First-principles data

SrCuSi (space group P63/mmc) by r²SCAN -> calculated E_g 0.0 eV
quicklime, (110) biaxial strain, ε_∥ = -3.6%, ε_⊥ = 0 by HSE -> electron effective mass m* 0.52 m_e; vs measured: unstrained CaO (phase not stated): electron mass 0.68 m_e (700 to 800 K, polaron, Hall mobility)
Ti2WAl2 (space group C2/m) by PET-OMat-S (machine-learned potential) -> cell volume per atom 16 Å³ per atom
FeCo2NiPd (space group P-1), P-1 ordering, 60% unlike pairs by WC -> average DOS within approximately ±0.4 eV of the Fermi level 1.014 states/eV per atom, spin polarisation in the vicinity of the Fermi level -61.49 %, largest single-site spin moment (m_max) 2.687 Bohr magnetons